Computed values

* the gas-phase ligand exchange NiCl2 + GeH4 → NiHCl + GeH3Cl: ωB97M-V//ωB97X-D3(BJ) (remark: not checked against measurements) ΔHr(T = 298 K) 76.1 kJ mol⁻¹, Gibbs free energy of reaction at 100 °C and 1 bar 64.3 kJ mol⁻¹, Gibbs free energy of reaction at 200 °C and 1 bar 60.5 kJ mol⁻¹, Gibbs free energy of reaction at 300 °C and 1 bar 56.5 kJ mol⁻¹, Gibbs free energy of reaction at 400 °C and 1 bar 52.6 kJ mol⁻¹
* a-HfO2/1L-WS2 heterostructure, S atom (bonded to 3 W at 2.37 Å; 3.2 Å from the defect's centre; 1.4 Å into the monolayer WS2 from the other interface) at an S vacancy (charge 0; 1.5 Å into the monolayer WS2 from the interface) in a stack: PBEsol ΔSCF on HSE06+D3(BJ) geometries (remark: atoms' shifts narrowly missed their lab check; one small model of the interface) S 2p core-level shift relative to the same atom in the defect-free structure -0.08 eV, S 2p core-level shift in the initial-state approximation, with respect to the same atom in the absence of the defect -0.11 eV, final-state component of the S 2p CLS vs. the same atom in the defect-free cell 0.03 eV
* gaseous Cr(CO)5(CNMe), name: pentacarbonyl(methyl isocyanide)chromium: r²SCAN-D4//ωB97X-D3(BJ) (remark: not checked against measurements) EA_ad (anion is a loosely bound fragment complex) 0.72 eV, VDE of the anion (dissociated into weakly bound fragments) 3.00 eV
* amorphous Ga2O3, Ga atom (bonded to 5 O; 3.06 Å from the defect) at an O vacancy holding one H (charge -1; as H on metal; the missing O was bonded to 3 Ga; nearest metals Ga at 1.7 Å, Ga at 1.7 Å, Ga at 2.0 Å, Ga at 3.3 Å and Ga at 3.3 Å): LAK on r²SCAN geometries (remark: such values missed their lab check; a learned potential made the glass; metals trap two of the electrons) ⁷¹Ga QCC (C_Q) -15.2 MHz